r2SCAN predicts that SnBa₃Te₄ (Pm3̄m, no. 221) has a formation energy of -1.59 eV per atom.
r2SCAN predicts that Sn4S7Te (Pm) (remark: doubtful: it includes the strain energy of another functional's geometry) has a formation energy of -0.44 eV per atom.